DFT results

crystal; symmetry; system; method; substitution energy [eV]
HfZr2SnSe8; P-3m1; substitutional vanadium on the Hf site, 1 out of 4; PET-OMat-S+D3(BJ) (machine-learned potential); 2.7
Ti6Ga2C; P4/mmm; substitutional Nb on the Ti site (NbTi) (12-fold site), 1 out of 24; r2SCAN; 0.0